{"formula": "Ba2NiPdO6", "sg": "P-3m1", "xc": "PBEsol", "remark": "doubtful: the cell and its end members may not have kept one structure", "energy relative to the composition-weighted average of BaNiO3 and BaPdO3 in their P63/mmc forms [meV atom⁻¹]": -0.031}